r2SCAN+rVV10 predicts that a top Ni atom (originally bonded to 5 F) carrying 2 py (py = pyridine) on (110) facet of NiF2 (1.20 nm² slab cell) (remark: a state may be metastable) has a QTAIM charge of the Ni atom of 1.38 e, a Σq_Bader over the ligands of 0.29 e, a Ni atom outward displacement of 1.26 Å, a shortest Ni–surface bond length of 2.04 Å and a number of bonds still linking the Ni atom to the surface of 3.

r2SCAN+rVV10 predicts that the added Ni atom (originally bonded to 4 Cl) carrying 1 DME (DME = 1,2-dimethoxyethane) on NiCl2(10-14) with one added NiCl2 unit (1.44 nm² cell) has a QTAIM charge of the Ni atom of 1.15 e, a Σq_Bader over the ligands of 0.12 e, a Ni atom outward displacement of 0.44 Å, a shortest Ni–surface bond length of 2.26 Å and a number of bonds still linking the Ni atom to the surface of 2.

r2SCAN predicts that In-site Ni in ordered In0.25Al0.75P [P-43m, No. 215] (atomically ordered alloy) has a QTAIM charge of the Ni atom with the defect in the 0 charge state of 0.48 e, a QTAIM charge of the Ni atom with the defect in the -1 charge state of 0.47 e and a QTAIM charge of the Ni atom with the defect in the -2 charge state of 0.30 e.